Calculated properties

| formula | symmetry | functional | result |
|---|---|---|---|
| monoclinic Rb2Mo(O2)4 | P21/c | r2SCAN+rVV10 | ρ 3.86 g/cm3; ΔE vs. competing phases 262 meV/atom; energy of cohesion 3.99 eV/atom |
| monoclinic Sc2Zr3Ge4 | P21/c | r2SCAN meta-GGA | bulk modulus B 112 GPa |
| tetragonal double perovskite Sr2GaSbO6 | - | r2SCAN meta-GGA | electronic contribution to the dielectric constant 3.99; lowest optical phonon frequency at Γ 23 cm⁻¹; wavenumber of the highest vibrational mode at the Brillouin zone center with TO–LO splitting 784 cm⁻¹ |
| CaCu6As2 | P4/mmm | r2SCAN meta-GGA | net magnetic moment μ 0.00 μB per atom |